At the ωB97M-V without VV10//ωB97X-D3(BJ) level, gaseous SnCl2(SMe2) (name: dichloro(dimethyl sulfide)tin) (remark: not checked against measurements) shows a mean static electronic polarizability volume α′ of 17.8 Å3.
According to ωB97M-V without VV10//ωB97X-D3(BJ), gaseous GeOI2 (name: diiodooxogermanium) (remark: not checked against measurements) has a mean static electronic polarizability volume α′ of 15.5 Å3.